Calculated properties

Pt in Fm-3m, free-standing 1.13 nm thick (111) film, 5 atomic layers, with 7.5 F atoms/nm² adsorbed in an ordered layer on the top face by DFT-PBEsol (remark: this method missed its lab check on elements' work functions) → average work function of the top and bottom surfaces 6.79 eV
Ru2Al3 in I4/mmm, tetragonal, unsupported 0.44-nm-thick nanosheet with (110) faces, made, 2 atomic layers by RPBE on rescaled r2SCAN geometries (remark: this method missed its lab check on elements' work functions) → workfunction ϕ 4.46 eV
Ag(111) + 13.9 N/nm² (adsorbed on the bare surface), 0.86 nm² cell by rev-vdW-DF2//r2SCAN+rVV10 (remark: a rebuilt layer, which a real surface needn't reach; r2SCAN+rVV10 missed its lab check on level shifts; the slab may be too thin) → electronic work function 6.08 eV, change in work function from the unmodified surface 1.35 eV
H adsorbed on clean cubic TaN(100), coverage 10.4 nm⁻², 0.77 nm² cell by r2SCAN+rVV10 (remark: a rebuilt layer, which a real surface needn't reach; the slab may be too thin; the starting surface has a lower form) → electronic work function 3.78 eV, change in work function from the unmodified surface 0.65 eV
Mo3Al in Pm-3n, cubic, unsupported 1.18-nm-thick nanosheet with (100) faces, made, 9 atomic layers, both faces Al/Mo-terminated by DFT-r2SCAN (remark: this method missed its lab check on elements' work functions) → workfunction ϕ 4.67 eV
titanium disilicide (TiSi2) in Cmcm, orthorhombic, unsupported 4.28-nm-thick nanosheet with (010) faces, made, 31 atomic layers, both faces Si-terminated and cut 1.99 Å above the next Ti layer by RPBE on rescaled r2SCAN geometries (remark: this method missed its lab check on elements' work functions) → workfunction ϕ 5.04 eV
AuAl2 in Fm-3m, free-standing 0.69 nm thick (111) film, 6 atomic layers, both faces Al-terminated and cut 0.87 Å above the next Au layer by DFT-r2SCAN (remark: this method missed its lab check on elements' work functions) → workfunction ϕ 4.45 eV
titanium trialuminide (Al3Ti) in I4/mmm, tetragonal, isolated [100] nanowire with a diameter of 1.29 nm, made, D022 structure, 32 atoms per repeat, as Al24Ti8 by DFT-r2SCAN (remark: this method missed its lab check on elements' work functions; magnetic here, unlike the bulk, perhaps spuriously) → workfunction ϕ 3.95 eV
overlayer of N adatoms on the Al/Cu-terminated θ-phase CuAl2(101) surface, 1.41 nm² cell by rev-vdW-DF2 (remark: the surface itself rearranges; at best metastable in rev-vdW-DF2; lies above a mixture of thinner and denser layers in rev-vdW-DF2) → electron work function at a surface coverage of 2.1 nm⁻² 4.49 eV, mean Bader partial charge summed over each adsorbate, at 2.1 adsorbates per square nanometer -2.37 e
nickel (Ni) in Fm-3m, cubic, isolated [111] nanowire with a diameter of 0.47 nm, made, 10 atoms per repeat by DFT-PBEsol (remark: this method missed its lab check on elements' work functions) → workfunction ϕ 4.53 eV
tungsten carbide (WC) in P-6m2, hexagonal, unsupported 1.28-nm-thick nanosheet with (0001) faces, made, 9 atomic layers, both faces W-terminated, with 6.8 O atoms/nm² adsorbed in an ordered layer on the top face by RPBE on rescaled r2SCAN geometries (remark: this method missed its lab check on elements' work functions) → average work function of the top and bottom surfaces 5.04 eV
molybdenum phosphide (MoP) in P-6m2, hexagonal, unsupported 0.65-nm-thick nanosheet with (11-20) faces, made, 4 atomic layers, with 5.6 H atoms/nm² adsorbed in an ordered layer on the top face by PBEsol on rescaled r2SCAN geometries (remark: this method missed its lab check on elements' work functions) → average work function of the top and bottom surfaces 4.77 eV
gold (Au) in Fm-3m, cubic, unsupported 1.19-nm-thick nanosheet with (111) faces, made, 5 atomic layers, with 6.8 N atoms/nm² adsorbed in an ordered layer on the top face by PBEsol on rescaled r2SCAN geometries (remark: this method missed its lab check on elements' work functions) → average work function of the top and bottom surfaces 5.66 eV
iridium (Ir) in Fm-3m, cubic, unsupported 3.11-nm-thick nanosheet with (111) faces, made, 14 atomic layers, with 7.8 F atoms/nm² adsorbed in an ordered layer on the top face by DFT-r2SCAN (remark: this method missed its lab check on elements' work functions) → average work function of the top and bottom surfaces 6.56 eV
NbP in I41md, free-standing 1.09 nm thick (112) film, 10 atomic layers, unlike faces with the top one Nb-terminated, with 3.4 Cl atoms/nm² adsorbed in an ordered layer on the top face by PBEsol on rescaled r2SCAN geometries (remark: this method missed its lab check on elements' work functions) → average work function of the top and bottom surfaces 4.61 eV
niobium disilicide (NbSi2) in P6222, hexagonal, unsupported 0.79-nm-thick nanosheet with (10-10) faces, made, 11 atomic layers, both faces Si-terminated and cut 0.66 Å above the next Si layer by DFT-r2SCAN (remark: this method missed its lab check on elements' work functions) → workfunction ϕ 4.44 eV
Ru2Si in Pnma, orthorhombic, isolated [010] nanowire with a diameter of 0.79 nm, made, 15 atoms per repeat, as Ru10Si5 by DFT-r2SCAN (remark: this method missed its lab check on elements' work functions; magnetic here, unlike the bulk, perhaps spuriously) → workfunction ϕ 4.48 eV
CN adlayer on Al-terminated Ni2Al3(10-11), 1.21 nm² cell by rev-vdW-DF2 (remark: the surface itself rearranges; may be far too high, as forms that rebuild the surface were set aside) → electron work function at a surface coverage of 10.8 nm⁻² 7.14 eV
CH3C adsorbed on Al/Ru-terminated RuAl(110), 1.01 nm² cell by rev-vdW-DF2 (remark: a forced packing, past saturation; lies above a mixture of thinner and denser layers in rev-vdW-DF2) → electron work function at a surface coverage of 10.9 nm⁻² 3.26 eV, mean Bader partial charge summed over each adsorbate, at 10.9 adsorbates per square nanometer -0.79 e
ZrN(100) surface carrying 14.3 adsorbed fluorine atoms per nm², with no adsorbates beforehand, 0.84 nm² cell by rev-vdW-DF2//r2SCAN+rVV10 (remark: a rebuilt layer, which a real surface needn't reach; the slab may be too thin) → electronic work function 6.09 eV, change in work function from the unmodified surface 3.36 eV
Nb(110) + 13.0 O/nm² (adsorbed on the bare surface), 0.92 nm² cell by r2SCAN+rVV10 (remark: this method missed its lab check on level shifts) → electronic work function 4.72 eV, change in work function from the unmodified surface 0.03 eV
Ta2N in P-3m1, free-standing 1.15 nm diameter [2-1-10] nanowire, 24 atoms per repeat, as Ta16N8 by PBEsol on rescaled r2SCAN geometries (remark: this method missed its lab check on elements' work functions) → workfunction ϕ 4.30 eV
Cu2Al3 in P-3m1, free-standing 0.56 nm diameter [2-1-10] nanowire, 7 atoms per repeat, as Al4Cu3 by RPBE on rescaled r2SCAN geometries (remark: this method missed its lab check on elements' work functions) → workfunction ϕ 4.16 eV
tantalum disilicide (TaSi2) in P6222, hexagonal, unsupported 1.09-nm-thick nanosheet with (0001) faces, made, 5 atomic layers by DFT-r2SCAN (remark: this method missed its lab check on elements' work functions) → workfunction ϕ 4.18 eV